Simulation summary

crystal  symmetry  theory  polycrystalline shear modulus in the Voigt-Reuss-Hill approximation [GPa]  Young's modulus (Voigt–Reuss–Hill average) [GPa]  VRH Poisson's ratio  longitudinal wave velocity of the polycrystalline aggregate [km/s]  S-wave velocity of the polycrystalline material [km/s]  Debye temperature Θ_D from the average sound velocity [K]
monoclinic TiVSi4 (titanium vanadium silicide)  C2/m  SevenNet-l3i5 (machine-learned potential)  54.62  144.9  0.327  7.061  3.582  499.2